| Compound | Symmetry | System | Functional | Remark | Top optical phonon [cm⁻¹] |
|---|---|---|---|---|---|
| Cs2HfVBr6 | P-3m1 | - | PET-OMat-S (machine-learned potential) | without LO-TO splitting | 198 |
| LiPbAlAs2 | Pmmm | - | PBE+D3(BJ) | without LO-TO splitting | 345 |
| HfVN2 | P4/mmm | - | PET-OMat-S (machine-learned potential) | not the ground state; without LO-TO splitting | 535 |
| CoNiAl2 | Fm-3m | - | optB88-vdW | without LO-TO splitting | 337 |
| Hf3Zr4In | Pmm2 | - | MACE-MPA-0 (machine-learned potential) | without LO-TO splitting | 127 |
| Heusler TiCo2Mn | Fm-3m | - | PBE | without LO-TO splitting | 253 |
| HfPdSi | Pnma | at 15 GPa | PBE | without LO-TO splitting | 395 |
| BeCd4Zn3Te8 | Pm | - | PET-MAD-S 1.6 (machine-learned potential) | without LO-TO splitting | 416 |
| NiSn | Pnma | ε_[001] = -1.5%, uniaxial | PBEsol | without LO-TO splitting | 223 |
| CaY | Pm-3m | -3% uniaxial strain along [110] | r2SCAN | without LO-TO splitting | 181 |
| ordered GaP0.25As0.75 | Pmm2 | at the lattice parameters of Al4PAs3 | MACE-MPA-0 (machine-learned potential) | without LO-TO splitting | 337 |
| HfPdAl | F-43m | - | r2SCAN | without LO-TO splitting | 242 |